Calculated properties

Calculations on SrB2S4 in No. 148 with r2SCAN+rVV10 yield a formation energy per atom of -1.1 eV per atom.
With r2SCAN, we obtain for Mn4NaN4 in No. 87 a formation energy per atom of -0.5 eV per atom.